Calculated properties

With PBE0-D3(BJ)//ωB97X-D3(BJ), we obtain for gaseous GeHI2 (name: diiodogermyl radical) (remark: not checked against measurements) a vertical ionization energy of 8.30 eV, an adiabatic ionization energy of 7.62 eV and an adiabatic electron affinity of 3.13 eV. With r2SCAN ΔSCF on r2SCAN+rVV10 geometries, we obtain for a surface W atom (bonded to 10 W, and to Si and Cl of the adsorbate; 0.1 Å above the adsorbate-free surface's top heavy atom; one of 2 alike) beside reacted SiHCl3 (split into Cl2HSi (on W) and Cl (on W)) on bare W(110) surface (coverage 0.88 per nm²) (remark: its lab check passed, but had no case like this; other products may be lower) a core-level W 4f7/2 binding energy (from the Fermi level, calibrated to one measured line) of 31.19 eV, a core-level W 4f7/2 binding-energy shift (relative to the substrate's own line) of -0.20 eV, an initial-state part of the W 4f7/2 shift (relative to the substrate's own line) of -0.10 eV and a final-state (screening) part of the W 4f7/2 shift (relative to the substrate's own line) of -0.10 eV. Calculations on the reaction Sc(MeCp)3* + H* → Sc(MeCp)2* + MeCpH* on Al/Sc-terminated Al3Sc(111) (MeCpH: 1-methylcyclopentadiene) with rev-vdW-DF2 (remark: this method puts whole depositions too far uphill) yield a reaction energy (each species adsorbed separately) of 0.02 eV. Calculations on hexagonal Ta2V3Si (P63/mmc) (r2SCAN structure) with DFT-PBEsol yield a mean Fermi velocity of 2.98 ×10⁵ m/s. With DFT (r2SCAN), we obtain for an O atom (neighbours Ga at 1.82 Å (which has 4 O), In at 2.10 Å (5 O), In at 2.17 Å (6 O)) in amorphous mixed oxide of indium, gallium and zinc in the atomic proportions 2:1:1 (defect-free, quenched sample 5) (remark: not checked against measurements; a learned potential made the glass) an initial-state O 1s binding-energy shift (relative to its element's mean in the defect-free film) of -0.01 eV. Calculations on As on Si's site next to In on Si's site in diamond cubic Si (Fd-3m) (charge 0, atom: As with 3 Si at 2.39 Å and 1 In at 2.62 Å, part of the defect) with HSE06 ΔSCF on r2SCAN geometries (remark: such values missed their lab check; one k-point can split like atoms by about 0.3 eV) yield a core-level As 3d binding-energy shift (relative to As on Si's site at charge +1) of -0.79 eV. Calculations on butanethiol adsorbed on pristine Ta(110) (1.23 nm² cell) with transition-state theory on optB88-vdW//r2SCAN+rVV10 (remark: not checked against measurements) yield a Arrhenius activation energy of molecular desorption (250 °C) of 1.69 eV, a log10 of the rate constant of molecular desorption in s⁻¹ (150 °C) of -2.1, a log10 of the rate constant of molecular desorption in s⁻¹ (250 °C) of 1.7, a log10 of the rate constant of molecular desorption in s⁻¹ (350 °C) of 4.3 and a log10 of the rate constant of molecular desorption in s⁻¹ (450 °C) of 6.2. With ωB97M-V//ωB97X-D3(BJ), we obtain for the gas-phase dissociative ionization e⁻ + ScI → Sc + I⁺ + 2 e⁻ (remark: not checked against measurements; includes a large, rough spin-orbit shift; a ground state's spin is unsure) a thermochemical threshold energy at 0 K of 13.21 eV. With r2SCAN+rVV10, we obtain for the reaction O-AlMeCl* + H2O → O-AlCl(OH)* + CH4 (co-reactant's ligand exchange; following O-H* + AlMe2Cl → O-AlMeCl* + CH4; the grafted Al is bonded to one O and two OH of the surface) on hydroxylated α-Al2O3(0001), with 15.3 bridging OH per nm² (1.37 nm² cell) (remark: not checked against measurements) an adsorption energy before reaction (negative if bound) of -0.68 eV, a reaction energy (from the separated reactants to the separated products) of -1.91 eV, a reaction energy (from the separated reactants to the adsorbed products, before desorption) of -2.10 eV and a desorption energy of the gaseous product of 0.20 eV. Calculations on the reaction Ru(tmm)(CO)3 → Ru(tmm)(CO)2* + CO* (Ru(tmm)(CO)3 = tricarbonyl(trimethylenemethane)ruthenium) at a full inhibitor layer of hexanethiol (bound by HexSH → C6H13S* + ½ H2; 5.7 per nm²) on pristine Ru(0001) (1.57 nm² cell) with r2SCAN+rVV10 (remark: a spectator ligand has slipped on or left its metal; the inhibitors move aside, over an unknown barrier) yield a reacting Ru-C distance at the transition state (shorter of two) of 2.01 Å, a reacting Ru-C distance at the transition state (longer of two) of 2.21 Å and a reacting Ru-Ru distance at the transition state of 2.70 Å. Calculations on an O atom (in C2F3O2, which has no bond to the surface; bonded to C; accepting an H bond from N; one of 2 alike) of reacted CF3COOH (split into C2F3O2 (with no bond to the surface) and H (on N)) on Si3N4(0001) (β phase, NH2: 6.0 nm⁻², NH: 6.0 nm⁻²) (coverage 0.67 per nm²) with PBEsol ΔSCF on r2SCAN+rVV10 geometries (remark: not checked against measurements; other products may be lower) yield a core-level O 1s binding-energy shift (relative to O bonded to C in gaseous CF3COOH) of -4.22 eV. With r2SCAN+rVV10, we obtain for one Mn atom on suspended single-layer 1H-MoSe2 with a vacancy cluster of one Mo plus three nearest-neighbour Se atoms, cut from the top face (where it lands from above) (remark: this method missed its lab check) a height above the sheet's mid-plane of -0.11 Å. Calculations on polar orthorhombic (Pca21) ZrO2 with Ga on 3.12% of the cation sites and F on 1.56% of the anion sites (stress-free, one quasi-random Zr31GaO63F cell, uniform polarization reversal through the tetragonal structure) with r2SCAN+rVV10 yield a volume per cation site (at the transition state) of 33.99 Å³ and a calculated band gap (at the transition state) of 4.60 eV. Calculations on CH2NH/NiSi(010) (Ni/Si-terminated, axis convention b < a < c) with optB88-vdW//rev-vdW-DF2 (remark: the same calculation in rev-vdW-DF2 missed its lab check) yield an adsorption energy (negative if bound) of -2.43 eV and a formation energy (against CH4(g), NH3(g) and H2(g)) of -0.09 eV. Calculations on Ti-site-substituted SrTiO3 in the perovskite structure (5 Zr per 8 f.u.) (one quasi-random cell, stress-free, space group P1, pseudocubic axes a ≤ b ≤ c, single domain at 0 K and fixed strain) with DFT-PBEsol (remark: the same calculation in r2SCAN+rVV10 missed its lab check; the cell is polar, so this may be a frozen ferroelectric's response; omits the quantum motion that keeps real SrTiO3 non-polar) yield a lowest principal static permittivity of 44.0, a middle principal static permittivity of 53.0 and a highest principal static permittivity of 85.4. With harmonic transition-state theory on r2SCAN+rVV10//rev-vdW-DF2, we obtain for the reaction NH2* + O* → NH* + OH* on Si-terminated tetragonal MoSi2(112) (remark: the same calculation in rev-vdW-DF2 missed its lab check on barriers; a much lower path may exist) a log10 of the forward rate constant in s⁻¹ (200 °C, per site at unit coverages) of 0.8, a log10 of the forward rate constant in s⁻¹ (300 °C, per site at unit coverages) of 2.7, a log10 of the forward rate constant in s⁻¹ (400 °C, per site at unit coverages) of 4.1 and a log10 of the backward rate constant in s⁻¹ (300 °C, per site at unit coverages) of 2.6. Calculations on the gas-phase reaction SiCl3(OiPr) → SiHCl3 + Me2CO with transition-state theory on r2SCAN-D4//PBE0-D3(BJ) (remark: not checked against measurements) yield a log10 of the high-pressure rate constant in s⁻¹ (200 °C) of -17.3, a log10 of the high-pressure rate constant in s⁻¹ (300 °C) of -11.9 and a log10 of the high-pressure rate constant in s⁻¹ (400 °C) of -8.2. Calculations on polar orthorhombic (Pca21) HfO2 with In on 6.25% of the cation sites and compensating vacancies on 1.56% of the O sites (stress-free, one quasi-random Hf30In2O63 cell) with r2SCAN+rVV10 yield a volume per cation site of 33.29 Å³ and a mean polar displacement of the anions from their fluorite sites of 0.268 Å. With a mean-field microkinetic model on optB88-vdW//rev-vdW-DF2 (worse than guessing on published processes), we obtain for thermal ALD of RuAl on Al-terminated RuAl(100) from RuO4, then Al(CH3)3, then H2 (doses: 10 Pa for 2 s then 100 Pa for 10 s then 100 Pa for 10 s, with 5 s purges) (remark: this model missed its lab check; saturation is unsure, as dense layers rebuild the surface; no growth of RuAl, with solid Al2O3 favoured; that may be false, as this functional puts deposition too far uphill; the co-reactant alone keeps depositing its own metal) a net Al growth per cycle (400 °C) of 0.00 atoms/nm² and a net Ru growth per cycle (400 °C) of 0.00 atoms/nm². With r2SCAN+rVV10//rev-vdW-DF2, we obtain for CoCp adsorbed on Co/Si-terminated CoSi2(110) (remark: the same calculation in rev-vdW-DF2 missed its lab check) a formation energy (against Co(s), CH4(g) and H2(g)) of 4.82 eV. With r2SCAN+rVV10, we obtain for an inhibitor layer of 2,2,6,6-tetramethyl-3,5-heptanedione (enol) (bound by Hthd + OH* → C11H19O2* + H2O) on a-HfO2 (6.7 OH/nm²) (1.19 nm² cell, 0.8 molecules per nm²) (remark: one patch of a glass that a learned potential made) a highest occupied level of the slab (relative to vacuum) of -5.02 eV and a lowest unoccupied level of the slab (relative to vacuum) of -2.22 eV. With transition-state theory on r2SCAN-D4//PBE0-D3(BJ), we obtain for the gas-phase reaction GaCl2(NEt2) → GaCl2(NHEt) + C2H4 (remark: not checked against measurements) a log10 of the high-pressure rate constant in s⁻¹ (200 °C) of -17.0, a log10 of the high-pressure rate constant in s⁻¹ (300 °C) of -11.6 and a log10 of the high-pressure rate constant in s⁻¹ (400 °C) of -7.8. Calculations on the Zn interstitial (Zn_i) in wurtzite aluminium nitride (P63mc) (neutral, 1e20 defects/cm³, averaged over directions) with HSE06 (partly with r2SCAN force constants) + T-matrix and Boltzmann transport (remark: the same calculation in r2SCAN missed its lab check) yield a lattice thermal conductivity at 300 K (free paths limited by boundaries to 20 nm) of 24.9 W/(m K), a lattice thermal conductivity at 300 K (free paths limited by boundaries to 100 nm) of 46.1 W/(m K) and a lattice thermal conductivity at 300 K (free paths limited by boundaries to 1000 nm) of 69.0 W/(m K). Calculations on MoO2Cl2 adsorbed on a full inhibitor layer of aniline (bound by aniline + OH* → C6H6N* + H2O; 2.7 per nm²) on Mo native oxide, modeled as a-MoO3 with 4.1 OH/nm² (1.46 nm² cell) with transition-state theory on optB88-vdW//r2SCAN+rVV10 (remark: not checked against measurements; one patch of a glass that a learned potential made; with estimated vibrations) yield a Arrhenius activation energy of molecular desorption (400 °C) of 0.89 eV, a log10 of the rate constant of molecular desorption in s⁻¹ (250 °C) of 9.5, a log10 of the rate constant of molecular desorption in s⁻¹ (400 °C) of 11.4 and a log10 of the rate constant of molecular desorption in s⁻¹ (550 °C) of 12.6. Calculations on gaseous SiCl3Br (name: bromotrichlorosilane) with binary-encounter-Bethe (BEB) theory on Hartree-Fock orbitals with an ωB97M-V threshold (remark: not checked against measurements) yield a peak total electron-impact ionization cross section of 15.0 Å² and an electron energy at the peak of the ionization cross section of 70 eV. With rev-vdW-DF2, we obtain for atomic H coadsorbed with 14.3 preadsorbed Si atoms per nm² on Mo(110) (1.75 nm² cell) (remark: the surface itself rearranges) a shortest bond from adsorbate H to surface Si of 1.51 Å. With DFT-PBEsol, we obtain for Ag at a substitutional site (AgPt) in fcc platinum (remark: this method missed its lab check) a change in formation energy at a hydrostatic volume change of -1.5% of 26 meV, a change in formation energy at a hydrostatic volume change of +1.5% of -28 meV, a change in formation energy at -2% biaxial strain in the (111) plane of 36 meV, a change in formation energy at +2% biaxial strain in the (111) plane of -17 meV, a change in formation energy at -1% strain under uniaxial stress along [100] of 3 meV and a change in formation energy at +1% strain under uniaxial stress along [100] of -3 meV. With LC-ωPBE-D3(BJ)/SMD//B3LYP-D4, we obtain for Ti-O bond breaking by H3PO4(aq) in TiO2 modeled as a TiF3-OTi(OH)3 cluster (3 further explicit waters, etchant at 1 mol/L, a path on which the metal first binds the new group) (remark: this method missed its lab check; includes the metal's uptake of water; the metal may hold too few waters; forms with a further bridge, which can be much lower, were left out) a Gibbs energy of the reactant complex relative to the separated reactants (25 °C) of -9.3 kJ/mol, a Gibbs energy of the first transition state relative to the separated reactants (Ti-O forms and H transfer, 25 °C) of 7.8 kJ/mol, a Gibbs energy of the first intermediate relative to the separated reactants (with the bond whole and a new group other than water on the metal, 25 °C) of -26.4 kJ/mol, a Gibbs energy of the second transition state relative to the separated reactants (H transfer, 25 °C) of -14.2 kJ/mol, a Gibbs energy of the second intermediate relative to the separated reactants (with the bond whole and a new group other than water on the metal, 25 °C) of -18.4 kJ/mol and a Gibbs energy of the third transition state relative to the separated reactants (Ti-O breaks, 25 °C) of 10.6 kJ/mol. With r2SCAN-D4/SMD//B3LYP-D4, we obtain for the aqueous cleavage of the Si-H bond of SiH(SiH3)2-H (a cluster model of silicon) by acid hydrolysis with H3O⁺ (3 further explicit waters, etchant at 1 mol/L, direct path with no adduct) (remark: this method missed its lab check; probably too high, as the hydronium must stay beside the bond) a Gibbs energy barrier at 25 °C (largest rise from the reactants or any minimum reached first) of 127.1 kJ/mol and a log10 of the Eyring rate per bond in s⁻¹ (25 °C, 1 mol/L of etchant) of -9.5. Calculations on the isolated neutral Li–V diatomic system (lowest electronic state found, head-on collision, by centre-of-mass energy) with scalar-relativistic r2SCAN (remark: not checked against measurements) yield a distance of closest approach (at 300 eV) of 0.4179 Å, a distance of closest approach (at 1000 eV) of 0.2556 Å and a distance of closest approach (at 3000 eV) of 0.1415 Å. Calculations on Pca2₁ ZrO2 with Sc on 3.12% and V on 3.12% of the cation sites (stress-free, one quasi-random Zr30ScVO64 cell) with r2SCAN+rVV10 (remark: not checked against measurements) yield a Hill bulk modulus of 195 GPa and a Hill shear modulus of 100 GPa. With PBE0-D3(BJ)/SMD//B3LYP-D4, we obtain for the cleavage of the silicon–chlorine bond by aqueous F⁻ on a halogen-etched silicon surface modeled as a Si(SiH3)3–Cl cluster (2 further explicit waters, etchant at 1 mol/L, associative path) (remark: this method missed its lab check) a Gibbs energy of the reactant complex relative to the separated reactants (25 °C) of 31.2 kJ/mol, a Gibbs energy of the intermediate relative to the separated reactants (adduct, 25 °C) of -25.8 kJ/mol and a Gibbs energy of the product complex relative to the separated reactants (25 °C) of -39.2 kJ/mol.